Computed values

Task: estimate the ωB97M-V//ωB97X-D3(BJ) result for gaseous dmamp (name: 1-dimethylamino-2-methyl-2-propoxyl radical).
Answer: energy of the optimised, rearranged cation relative to the vertically ionised molecule -3.35 eV and anion relaxation energy (E$_{relaxed}$ − E$_{neutral}$ geometry) -0.35 eV

Q: What does hybrid DFT (HSE06) give for Ni on Ga's site in β-Ga2O3 (space group C2/m) (charge 0, spin 1/2, on the Ga site with 6 O at a mean 2.00 Å, about C1 symmetry, nucleus: O with 3 Ga at 1.85 to 2.03 Å and 1 Ni at 2.12 Å, 2.12 Å from the atom with the most spin)?
A: The isotropic hyperfine parameter a for ¹⁷O is -48.9 MHz, the A$_{dip}$(¹⁷O) (A∥ = A$_{iso}$ + 2A_dip) is -12.8 MHz, the eQV_zz/h at the ¹⁷O nucleus is -2.59 MHz, the η$_Q$ is 0.47, the spin density integrated over the atom's Voronoi cell is 0.071 electrons and the s contribution to the site's PAW-sphere spin magnetisation is 0.006 electrons.

Q: What does PBEsol ΔSCF on r2SCAN+rVV10 geometries give for an F atom (bonded to 3 Cu of the surface; one of 2 alike) of reacted F2 (split into 2 × F (on Cu)) on pristine Cu(111) (coverage 1.14 per nm²) (remark: its lab check passed, but had no case like this; other products may be lower)?
A: The F 1s core-level binding energy relative to E$_F$ (calibrated against one experimental peak) is 683.12 eV.

Q: What does HSE06 (relaxed in HSE06) give for nitrogen incorporated in place of oxygen in an amorphous oxide of In, Ga and Zn in the atomic ratio 2:1:1 (at an O site originally bonded to In at 2.02 Å, In at 2.06 Å, In at 2.12 Å) (remark: a learned potential made the glass; not checked against measurements, and a related check on crystals missed; the RPA puts such levels lower in energy; one site in one model)?
A: The transition level (-1/+1) below E$_c$ is 0.51 eV.

Q: What does ωB97M-V//ωB97X-D3(BJ) give for gaseous Ge(vinyl)2 (name: divinylgermanium)?
A: The Ge 4p contribution to the orbital occupied by the extra electron at the optimized anion geometry is 69 %, the C 2p contribution to the orbital occupied by the extra electron at the optimized anion geometry is 30 % and the r$_{rms}$ of the extra electron's orbital in the relaxed anion is 2.3 Å.

Task: estimate the PBE0-D3(BJ)//ωB97X-D3(BJ) result for F⁺ fragment ion production via e⁻ + SiHFClBr → SiHClBr + F⁺ + 2e⁻ in the gas phase (remark: not checked against measurements).
Answer: 0 K thermochemical limit for the reaction 23.73 eV

Task: estimate the ωB97M-V//ωB97X-D3(BJ) result for dissociative electron capture by gaseous V(SH)$_2$ to form the V(SH)⁻ anion and neutral SH (remark: not checked against measurements).
Answer: 0 K thermochemical limit for the reaction 2.40 eV

Q: What does ωB97M-V//ωB97X-D3(BJ) give for the gas-phase dissociative ionization e⁻ + BCl3(NCMe) → BCl3⁺ + MeCN + 2 e⁻ (NCMe: acetonitrile) (remark: not checked against measurements)?
A: The 0 K thermochemical limit for the reaction is 11.72 eV.

Q: What does ωB97M-V/SMD//B3LYP-D4 give for the second intermediate in the aqueous oxidation of the Ge-Sn bond of GeF3-SnH3 (a cluster model of GeSn) by peracetic acid (3 further explicit waters, etchant at 1 mol/L, multistep oxidation; at this point: with the bond broken and nothing in its place)?
A: The central Ge atomic charge (IAO) is 1.00 e and the IAO-derived partial atomic charge on the Sn being displaced is 1.05 e.

Task: estimate the r2SCAN-D4//PBE0-D3(BJ) result for the gas-phase reaction cyclo[CH(CH(CH3)2)CH2CH2CH(CH3)CH2CH2] → cyclo[CH(CH(CH3)2)CH2CH2CH(CH3)CHCH] + H2 (remark: not checked against measurements).
Answer: 298 K enthalpy of reaction 115.3 kJ/mol

Q: What does ωB97M(2)//PBE0-D3(BJ) give for the gas-phase reaction Ga(NiPr2)3 → Ga(NiPr2)2 + NiPr2 (remark: not checked against measurements)?
A: The bond dissociation enthalpy (BDE) at 298 K is 295.0 kJ/mol.

Q: What does rev-vdW-DF2//r2SCAN+rVV10 give for the reaction HCl(g) → HCl(surface, split or whole) on slab of GaN(0001) passivated with OH on ¾ of its uppermost Ga atoms and H$_2$O on the remaining ¼, at an added HCl coverage of 1.0 per nm² (1.05 nm² cell) (remark: not checked against measurements; the polar slab has an unscreened field; the starting surface has a lower form)?
A: The ΔE$_r$ averaged over coverage from 0 to this value is -1.34 eV.

Task: estimate the transition-state theory on rev-vdW-DF2//r2SCAN+rVV10 result for the reaction C6H17N2Si* + H2 → SiMe2(NMe2)2 + H* at a full inhibitor layer of bis(dimethylamino)dimethylsilane (bound by SiMe2(NMe2)2 → SiC6H17N2* + ½ H2; 0.7 per nm²) on bare Co(0001) (1.47 nm² cell, gas at 10 Pa) (remark: r2SCAN+rVV10 missed its lab check on layers' densities and losses; a higher saddle may lie on the way).
Answer: base-10 logarithm of the reverse rate coefficient in s⁻¹ at 250 °C 6.1 and log10 of the reactive sticking probability at 250 °C -2.6

Task: estimate the hybrid DFT (HSE06) result for an O vacancy near the interface of nitrided SiO2 on the polar faces of 4H-SiC (3.0 Å into the amorphous SiO2 from interface 1, the Si face, (0001), of 4H-SiC against nitrided SiO2, at a site bonded to 2 Si, Fermi level at the VBM of 4H-SiC, against O2 molecules) (remark: one site in one model; a lower state of another sort isn't counted; not checked against measurements).
Answer: E$_f$ (q = +2) 2.84 eV

Task: estimate the ωB97M-V//ωB97X-D3(BJ) result for the electron-induced heterolytic cleavage WF$_3$Cl → WF$_2$Cl⁺ + F⁻ in the gas phase (remark: not checked against measurements; a ground state's spin is unsure).
Answer: 0 K thermochemical limit for the reaction 10.26 eV

Q: What does DFT (PBEsol) give for monoclinic (P21/c) ZrO2 with Y on 6.25% of the cation sites and Ta on 6.25% of the cation sites (clamped to the polar phase's (001) plane at -2% biaxial strain, in its own lowest orientation, one quasi-random Zr28Y2Ta2O64 cell) (remark: not checked against measurements)?
A: The film energy relative to the polar orthorhombic phase (Pca2_1) film is -36.2 meV per formula unit.

Q: What does DFT (PBEsol) give for a random distribution of Ni on the Si sublattice of NiSi$_2$ (space group Fm-3m) (5.8 per 100 lattice sites, or 9% of the Si sites)?
A: The minimum Ni–Ni nearest-neighbor distance is 2.34 Å, the shortest Ni–Si distance is 2.20 Å and the minimum Si–Si nearest-neighbor distance is 2.54 Å.

Q: What does scalar-relativistic LDA give for a pair of neutral Se and Br atoms in vacuum (lowest electronic state found, relative to the separate atoms) (remark: not checked against measurements)?
A: The interaction energy at a separation of 2.2 Å is -3.507 eV.

Q: What does PBE0-D3(BJ)//ωB97X-D3(BJ) give for the gas-phase dissociative ionization e⁻ + Ir(allyl) → Ir + allyl⁺ + 2 e⁻ (remark: not checked against measurements; includes a large, rough spin-orbit shift)?
A: The 0 K thermochemical limit for the reaction is 11.19 eV.

Q: What does RPBE//rev-vdW-DF2 give for atomic fluorine adsorbed on ruthenium (0001) with oxygen preadsorbed at 9.8 atoms/nm² (1.02 nm² cell) (remark: the same calculation in rev-vdW-DF2 missed its lab check on clean surfaces)?
A: The ΔE$_{ads}$ (negative for stable adsorption) is -3.37 eV and the coverage-induced change in adsorption energy from the clean surface (positive if weaker) is 0.37 eV.

Q: What does r2SCAN ΔSCF give for a complex of a C self-interstitial and the H interstitial in 4H-SiC (space group P6$_3$mc) (4H polytype, charge -1, on the C site with 4 Si at 1.88 to 1.90 Å, atom: C with 1 H at 1.09 Å, 1 C at 1.47 Å and 2 Si at 1.72 to 1.84 Å, part of the defect) (remark: such values missed their lab check)?
A: The initial-state contribution to the C 1s core-level shift relative to the average over C sites in the perfect crystal is -1.15 eV and the screening contribution to the C 1s binding-energy shift vs. the carbon site average in the pristine crystal is 0.07 eV.

Task: estimate the HSE06 + Boltzmann transport with a constant relaxation time result for β-CaGe$_2$ (r2SCAN structure) (remark: the same calculation in r2SCAN missed its lab check on Hall coefficients for a constant mean free path; the mean Hall coefficient's sign depends on the scattering that is assumed).
Answer: ordinary Hall coefficient R$_0$ at 295 K in a weak field parallel to a (negative for electron-like carriers) 49.9 ×10⁻¹⁰ m³/C, ordinary Hall resistivity per unit field ρ$_H$/B at 295 K for weak B along c (negative for electron-like conduction) 6.92 ×10⁻¹⁰ m³/C and orientationally averaged weak-field ordinary Hall coefficient at 295 K 35.6 ×10⁻¹⁰ m³/C

Q: What does ωB97M-V/SMD//B3LYP-D4 give for the first intermediate in Ge–Si bond rupture by aqueous OH⁻ attack on a GeH(SiH$_3$)F–SiH$_3$ cluster representing SiGe (3 further explicit waters, etchant at 1 mol/L, associative path; at this point: adduct)?
A: The WBI(Ge–Si_leaving) is 0.97, the central Ge atomic charge (IAO) is 0.50 e, the IAO-derived partial atomic charge on the Si being displaced is 0.43 e and the Wiberg bond order (WBO) of the new germanium–oxygen bond is 0.56.

Q: What does rev-vdW-DF2 give for the reaction CuCl* + H* → Cu* + HCl* on Al-terminated θ-CuAl2(001) (remark: this method puts whole depositions too far uphill; the surface itself rearranges)?
A: The reaction energy for separately adsorbed reactants and products is 1.49 eV.

Task: estimate the ωB97M-V//PBE0-D3(BJ) result for the gas-phase reaction HfCl3(dmp) → HfCl3 + dmp (dmp: 3-dimethylaminopropyl) (remark: not checked against measurements).
Answer: bond dissociation enthalpy (BDE) at 298 K 400.1 kJ/mol, Gibbs free energy of reaction at 298 K and 1 bar 335 kJ/mol, Gibbs free energy of reaction at 500 K and 1 bar 291 kJ/mol and Gibbs free energy of reaction at 700 K and 1 bar 248 kJ/mol

Task: estimate the ωB97X-D3(BJ) result for gaseous SO2Cl⁺ (singlet, cation of: chlorodioxosulfur).
Answer: S–O interatomic distance (central atom to ligand) 1.398 Å, interatomic distance d(S-Cl) 1.900 Å, bond angle ∠(Cl–S–O) 115 ° and oxygen–sulfur–oxygen angle 131 °

Task: estimate the hybrid DFT (HSE06) result for LuPtAl (space group Pnma) (r2SCAN structure, axes b < a < c).
Answer: specific Sharvin conductance, (001) plane 0.299 ×10¹⁵ S/m², specific Sharvin conductance, (100) plane 0.400 ×10¹⁵ S/m², specific Sharvin conductance, (010) plane 0.424 ×10¹⁵ S/m², specific Sharvin conductance, (110) plane 0.436 ×10¹⁵ S/m², specific Sharvin conductance, (101) plane 0.397 ×10¹⁵ S/m² and specific Sharvin conductance, (011) plane 0.411 ×10¹⁵ S/m²

Task: estimate the r2SCAN + Boltzmann transport with a constant mean free path result for La$_7$Ir$_3$ (space group P6$_3$mc) (r2SCAN structure) (remark: this method missed its lab check).
Answer: 295 K Hall concentration (unsigned, from the mean Hall coefficient) 1.32 ×10²² cm⁻³ and μ$_H$(295 K) per nm of mean free path 1.68 cm² V⁻¹ s⁻¹

Task: estimate the rev-vdW-DF2//r2SCAN+rVV10 result for the reaction OH* + imidazole → N2C3H3* + H2O on amorphous SiO2 with 4.1 OH per nm² (1.45 nm² cell) (remark: r2SCAN+rVV10 missed its lab check on barriers; one patch of a glass that a learned potential made; the reference surface relaxed to a lower form; the slab has a lower form).
Answer: transition-state energy relative to the separated reactants 0.78 eV

Q: What does CCSD(T)//ωB97X-D3(BJ) give for dissociative ionization of gas-phase PCl$_2$(NCO) by electron impact to give PCl(NCO)⁺ + Cl + 2e⁻ (remark: not checked against measurements)?
A: The 0 K thermochemical limit for the reaction is 11.42 eV.

Task: estimate the RPBE-D3//r2SCAN+rVV10 result for MeCN adsorbed on hydroxylated α-Al2O3(0001), with 15.3 bridging OH per nm² (coverage 0.73 per nm², intact) (remark: not checked against measurements).
Answer: binding energy to the surface (negative if bound) -0.50 eV

Q: What does RPBE//rev-vdW-DF2 give for the reaction TiCpCl3* → TiCl3* + (Cp)* on Al-terminated Al3Ti(110) (remark: only an estimate, as no saddle converged)?
A: The activation barrier relative to the adsorbed reactant is 1.17 eV and the apparent activation energy relative to the gas-phase reactant is 1.06 eV.